Calculated properties

r²SCAN+rVV10 predicts that a top Zr atom (originally bonded to already come out onto the surface, 6.4 Å from its site, and has 6 F) carrying 3 acac (the surface has 3 F fewer) on surface-fluorinated monoclinic ZrO2(-111) (F coverage: 18.0 atoms/nm²) (in a rebuilt form of the surface, 1.33 nm² cell) (remark: includes a rearrangement of the surface; the surface has many rebuilt forms, and lower ones may exist; the surface is metastable, as it has a lower form) has a Bader charge of the Zr atom of 2.76 e, a total Bader charge of the ligands of -1.75 e, an outward displacement of the Zr atom of -0.17 Å, a length of the Zr atom's shortest bond to the surface of 2.13 Å and a number of the Zr atom's remaining bonds to the surface of 2. r²SCAN+rVV10 predicts that the added Zr atom (originally bonded to 6 F) carrying 2 py (py = pyridine) on (100) surface of β-ZrF4 with one ZrF4 unit added (1.54 nm² cell) (remark: a state may be metastable; crowded by its periodic images) has a Bader charge of the Zr atom of 2.79 e, a total Bader charge of the ligands of 0.31 e, an outward displacement of the Zr atom of 0.47 Å, a length of the Zr atom's shortest bond to the surface of 2.11 Å and a number of the Zr atom's remaining bonds to the surface of 3.